Calculated properties

Crystal & Symmetry & System & Theory & Remark & Result \\
\hline
4H-SiC(0001), with one H on each top Si atom & - & reaction Si-H* + BuSH → Si-SBu* + H2 (BuSH = butanethiol), 0.98 nm² cell, gas at 10 Pa & transition-state theory on r2SCAN+rVV10 & not checked against measurements; on the hexagonally stacked one of this polytype's two terraces & log10(A_des / s⁻¹) for the gaseous product at 250 °C 11.4; lg(k_des/s⁻¹) for gaseous product desorption, T = 250 °C 12.0 \\
MoSi2 & I4/mmm & Cu diffusion by exchange with a vacancy, Mo-site substitutional–vacancy pair, vacancy also on the Mo site & RPBE on r2SCAN geometries & the same calculation in r2SCAN missed its lab check; may not be converged with the cell's size; an upper bound & diffusion activation energy at constant vacancy concentration 5.59 eV \\
a-SiO2 with a surface OH coverage of 4.1 per nm² & - & tetrakis(dimethylamido)titanium adsorbed on a full inhibitor layer of acetic acid (bound by AcOH + OH* → C2H3O2* + H2O; 3.4 per nm²), less one molecule per cell,, in-plane cell area 1.45 nm² & transition-state theory on r2SCAN+rVV10 & not checked against measurements; one patch of a glass that a learned potential made; the slab has a lower form; with estimated vibrations & Arrhenius activation energy E_a,des for desorption of the intact molecule, T = 250 °C 0.70 eV; log10 of the pre-exponential for desorption of the adsorbed molecule without reaction, in s⁻¹, at 250 °C 18.8; log10 k_des (k_des in s⁻¹) for desorption of the intact molecule at 150 °C 10.5; log10 k_des (k_des in s⁻¹) for desorption of the intact molecule at 250 °C 12.1 \\
Ta3B2 & P4/mbm & - & RPBE & not checked against measurements & λ_ep 0.207; electron–phonon transport coupling parameter λ_tr for current along a 0.215; c-axis transport electron–phonon coupling constant 0.207; logarithmically averaged phonon energy ħω_log 25.5 meV \\
wurtzite Al0.75Sc0.25N with Y on 8.33% of the cation sites & - & (0001) film at -2% biaxial strain, one quasi-random Al32Sc12Y4N48 cell & r2SCAN+rVV10 & - & average QTAIM atomic charge of Al 2.49 e; average QTAIM atomic charge of Y 1.95 e; average QTAIM atomic charge of Sc 1.87 e; average QTAIM atomic charge of N -2.29 e \\
the reaction Ni(PF3)* → Ni* + PF3* on Ni-terminated δ-Ni2Si(100) (axes b < a < c) & - & - & rev-vdW-DF2 & this method missed its lab check & activation barrier relative to the adsorbed reactant 0.66 eV \\
initially clean bixbyite In2O3(111) with 5.1 O atoms per nm² each replaced by 2 Br & - & 1.78 nm² slab cell & rev-vdW-DF2//r2SCAN+rVV10 & a rebuilt layer, which a real surface needn't reach & vacuum-level shift ΔE_vac from the unmodified surface, with the slab-interior potential as reference 1.52 eV \\
reaction Ti(C6H6)2(g) + 3 AlH3(N(CH3)3)(g) → Al3Ti(s) + C6H6(g) + 3 N(CH3)3(g) + 9/4 C2H4(g) + 3/2 CH4(g) & - & - & rev-vdW-DF2 & this method missed its lab check, putting depositions too far uphill & electronic energy of reaction -2.50 eV; ΔG at 200 °C with each gas at 1 bar -4.55 eV; ΔG at 300 °C with each gas at 1 bar -5.08 eV; ΔG at 400 °C with each gas at 1 bar -5.59 eV \\
gaseous InMe(PH3)⁺ & - & doublet, cation of: methyl(phosphine)indium & ωB97X-D3(BJ) & - & net Hirshfeld charge on the In atom 0.62 e; total Hirshfeld charge of the methyl group 0.01 e; total Hirshfeld charge q of the PH3 moiety 0.37 e; integrated spin density on the In atom (Hirshfeld partitioning) 0.60; Hirshfeld spin population of the methyl group 0.31; spin population on the PH3 fragment from Hirshfeld analysis 0.09 \\
O vacancy with added N near the interface of amorphous HfO2 on monolayer WSe2 & - & d_int = 2.0 Å (in a-HfO2, from interface #1) & HSE06+D3(BJ) & one site in one model; includes a wider rearrangement of the stack; this method missed its lab check & (+1/-1) charge transition level above the VBM of monolayer WSe2 0.22 eV \\
RuSi & Pm-3m & freestanding 0.82-nm-thick (110)-oriented thin film, 4-monolayer film, J ∥ [001], 300 K & PBEsol + non-self-consistent spin-orbit coupling on rescaled r2SCAN geometries & not checked against measurements & ballistic conductance per unit width at E − E_F = -0.2 eV 8.19 G₀/nm; ballistic conductance per unit width at E − E_F = -0.1 eV 8.47 G₀/nm; ballistic conductance per unit width at E − E_F = +0.1 eV 8.55 G₀/nm; ballistic conductance per unit width at E − E_F = +0.2 eV 8.31 G₀/nm \\
InGaZnO4 & P2/m & F–H defect pair (F_i–H_i), Ga and Zn ordered in rows, charge +1, spin 1/2, about C1 symmetry, nucleus: Zn with 4 O at 1.96 to 2.02 Å, 2.02 Å from the atom with the most spin & DD-PBE0 on HSE06 geometries & a lower, rearranged state exists; the isotropic part lacks core polarization & a_iso(⁶⁷Zn) -12.1 MHz; ⁶⁷Zn dipolar hyperfine coupling T (A∥ = a_iso + 2T) -0.96 MHz \\
O-vacancy defect in a-In-Ga-Zn-O of metal composition In:Ga:Zn = 1:3:2 (atomic) & - & sample #8, 168 atoms & HISS + transition-state theory with r2SCAN prefactors & a learned potential made the glass; not checked against measurements & E_a of defect diffusion in charge state +2, 100–400 °C 1.72 eV; log₁₀(D₀ / cm² s⁻¹) for charge state +2, 100–400 °C -0.7 \\
gas-phase silylation Al(CH3CH(CH3)O)(CH3)2 + SiH4 → Al(CH3CH(CH3)O)(SiH3)(CH3) + CH4 & - & - & ωB97X-D3(BJ) & - & d(Al-C) for the reacting bond of reactant 1 1.95 Å; BO_Mayer(Al–C) of the reacting bond in reactant 1 1.08; q(Al) (Hirshfeld, reactant 1) 0.61 e; reacting H-Si bond distance in reactant 2 1.48 Å; Mayer bond order (MBO) of the reactive H–Si bond in the second reactant 0.96 \\
single Ir adatom at a B-type step on Ir(111) with 50% Sn in the edge row, at every other site & - & - & r2SCAN+rVV10 & this method missed its lab check on barriers; the search for paths was incomplete; the adatom is metastable, as it's lower once it enters or rearranges the surface; a saddle lies slightly off the traced path; the added element's arrangement is assumed & energy barrier for adatom hops across the upper terrace 0.318 eV; hopping activation energy along the base of the step 0.931 eV; step-descent barrier by hopping, from the upper step edge 0.931 eV; Ehrlich–Schwöbel barrier via hopping (saddle-point energy at the step minus that on the terrace) 0.628 eV \\
the gas-phase ligand exchange SiBr4 + BH3 → SiHBr3 + BH2Br & - & - & r2SCAN-D4//ωB97X-D3(BJ) & not checked against measurements & activation enthalpy at 298 K relative to the separated reactants on the singlet surface 40.0 kJ mol⁻¹ \\
hydroxylated α-Al2O3(0001) surface with 15.3 bridging OH groups per nm² & - & surface O atom (bonded to H and 2 Al, and to Hf of the adsorbate; donating 2 H bonds to O; level with the adsorbate-free surface's top heavy atom) beside the adsorbed product of the step O-H* + O-Hf(OH)3* → (O)2Hf(OH)2* + H2O (earlier: HfCl4 binds at O-H and loses Cl as HCl, then H2O replaces the grafted group's Cl with OH, releasing HCl (three times)), coverage 0.73 × 10¹⁴ cm⁻² & HSE06 ΔSCF on r2SCAN+rVV10 geometries & its lab check passed, but had no case like this; the product may have lower forms & binding energy E_b of the oxygen 1s level with respect to the vacuum level of the surface without adsorbates (calibrated to one measured line) 535.81 eV; O 1s CLS relative to the substrate component 1.65 eV \\
hydroxylated β-Ga2O3(010) with 5.8 terminal and 5.8 bridging OH/nm² & - & reaction O-H* + Si2Cl6 → O-Si(SiCl3)Cl2* + HCl (first ligand exchange; SiCl3 = trichlorosilyl), in-plane supercell area 1.37 nm² & transition-state theory on rev-vdW-DF2//r2SCAN+rVV10 & r2SCAN+rVV10 missed its lab check on barriers; a lower path may exist & base-10 logarithm of the per-site rate (s⁻¹, per free site) of barrier crossing from the gas at 1 Torr and 200 °C 4.0; base-10 logarithm of the per-site rate (s⁻¹, per free site) of barrier crossing from the gas at 1 Torr and 300 °C 3.1; base-10 logarithm of the per-site rate (s⁻¹, per free site) of barrier crossing from the gas at 1 Torr and 400 °C 2.5; lg(k/s⁻¹), adsorbed state → TS, at 100 °C 11.3; lg(k/s⁻¹), adsorbed state → TS, at 200 °C 11.6; lg(k/s⁻¹), adsorbed state → TS, at 300 °C 11.8 \\
bare Si(100), with buckled dimers (p(2×2)) & - & C atom (bonded to 2 C and N) of intact adsorbed aniline, coverage 0.85 per nm² & r2SCAN on r2SCAN+rVV10 geometries & less sure, as electrons probably drifted into a level that the hole pulls down & q_Bader(C) with the core hole (hole charge included) -0.86 e; gain in QTAIM electron population of the adsorbate due to the core hole (exaggerates the charge transfer) 0.41 \\
KNbO3 (perovskite) & - & P4mm phase, (001) film, biaxial strain of -3%, a ≤ b in pseudocubic notation & GGA-PBEsol & the same calculation in r2SCAN+rVV10 missed its lab check; the cell is polar, so this may be a frozen ferroelectric's response; r2SCAN+rVV10 missed a lab check of how strain shifts anatase's soft mode & soft-mode wavenumber along a 133 cm^-1; soft TO mode frequency for E ∥ b 133 cm^-1; wavenumber of the soft transverse optical phonon polarised along c 180 cm^-1; a-axis soft-mode contribution normalized to the a-axis ionic dielectric constant 0.89; Δε_soft/ε_ion along b 0.89; fraction of the c-axis ionic permittivity due to the soft mode 0.21 \\
GaN & P63mc & ordered alloy with Al on 1 of 8 Ga sites, wurtzite structure, neutral Ga7AlN8 cell of symmetry P3m1, in shear on (10-10) along [-12-10], other stresses relaxed & r²SCAN & - & normal strain ε_n across the shear plane at γ = 1.4% 0.0 %; normal strain ε_n across the shear plane at γ = 3.5% 0.1 %; normal strain ε_n across the shear plane at γ = 7% 0.4 %; normal strain ε_n across the shear plane at γ = 10.5% 0.8 %; normal strain ε_n across the shear plane at γ = 14% 1.3 %; normal strain ε_n across the shear plane at γ = 17.5% 1.9 % \\
gaseous OCHNCO & - & 10 Pa partial pressure, N2 buffer gas at 100 Pa & unimolecular rate theory on PBE0-D3(BJ) & the same calculation in ωB97M-V missed its lab check on main-group rates; faster routes may be missing & common logarithm of the total one-step unimolecular decomposition rate constant, in s⁻¹, at 100 °C -19.1; common logarithm of the total one-step unimolecular decomposition rate constant, in s⁻¹, at 200 °C -12.2; common logarithm of the total one-step unimolecular decomposition rate constant, in s⁻¹, at 300 °C -7.7; common logarithm of the total one-step unimolecular decomposition rate constant, in s⁻¹, at 400 °C -4.6; decomposition temperature at a total one-step unimolecular rate of 0.01 s⁻¹ 520 °C \\
amorphous oxide of In and Zn in the atomic ratio 2:1 & - & O atom (bonded to 2 In and 1 Zn; 3.89 Å from the defect) at interstitial H (charge +1; as a hydroxyl; nearest metals In at 2.6 Å, Zn at 2.6 Å, In at 2.7 Å, In at 3.1 Å and In at 3.2 Å) & LAK on r2SCAN geometries & such values missed their lab check; a learned potential made the glass; includes a lasting rearrangement of the glass & nuclear quadrupole coupling constant C_Q of ¹⁷O 4.69 MHz \\
reaction Ru(C2H5)(Cp)* → Ru(C2H5)* + (Cp)* on Ru(0001) & - & - & harmonic transition-state theory on rev-vdW-DF2 & this method missed its lab check on barriers & lg(k_fwd/s⁻¹) at 200 °C 9.6; lg(k_fwd/s⁻¹) at 300 °C 10.3; lg(k_fwd/s⁻¹) at 400 °C 10.8; log₁₀(k_−1/s⁻¹), reverse step, per site with θ = 1 for each reacting adsorbate, T = 300 °C 3.8 \\